DFT results

Zr4HfN5 (C2/m, #12), constrained to the HfTi4N5 lattice
functional: DFT-LDA
density of states within about 0.2 eV of the Fermi level: 0.263 states/eV per atom

α-InCuSe2, (001) plane strained biaxially by +1.5%
functional: GGA-PBEsol
lowest optical phonon at the zone centre (negative if imaginary): 56.64 cm⁻¹

Ni2B (I4/mcm, #140)
functional: DFT-LDA
density of states within about 0.2 eV of the Fermi level: 0.588 states/eV per atom

δ-WN (P-6m2, #187), (11-20) plane strained biaxially by -1%
functional: GGA-PBE
remark: without LO-TO splitting
top optical phonon: 482 cm⁻¹

fluorite-type CuAl2, (001) plane strained biaxially by -1.5%
functional: GGA-PBEsol
lowest optical phonon at the zone centre (negative if imaginary): 270.6 cm⁻¹

PbTiSr2O6 (I4/m, #87)
functional: r2SCANh
calculated band gap: 2.76 eV

B5NP4 (Cm), -3% uniaxial strain along [010]
functional: PET-OMat-S (machine-learned potential)
energy relative to the unstrained cell: 11.32 meV/atom
uniaxial stress, positive in tension: -11.82 GPa

Hf2ZrRuN4 (Pmmm)
functional: GGA-PBE
density of states within about 0.2 eV of the Fermi level: 0.347 states/eV per atom

AgLiCl2 (Pmn2_1, #31)
functional: GGA-PBEsol
remark: without LO-TO splitting
top optical phonon: 345 cm⁻¹

FeCo3 (Pm-3m, #221)
functional: MACE-MPA-0 (machine-learned potential)
shear modulus (Hill average): 47.11 GPa
Young's modulus (Hill average): 127.7 GPa
elastic constant C11: 164.2 GPa
elastic constant C12: 137.6 GPa
elastic constant C44: 101.8 GPa

Ni2Co3Fe5 (P4/mmm, #123)
functional: PET-OMat-S (machine-learned potential)
shear modulus (Hill average): 63.45 GPa
Young's modulus (Hill average): 168.3 GPa
elastic constant C11: 200.6 GPa
elastic constant C12: 132.2 GPa
elastic constant C13: 146.2 GPa
elastic constant C33: 201.3 GPa

CrFeSi2 (P2_1, #4), uniaxial [100] strain of -1.5%
functional: GGA-PBEsol
density of states within about 0.2 eV of the Fermi level: 0.916 states/eV per atom
spin polarisation near the Fermi level: 6.34 %
largest spin moment on one atom: 0.340 μB
energy relative to the unstrained cell: 2.344 meV/atom
uniaxial stress, positive in tension: -4.581 GPa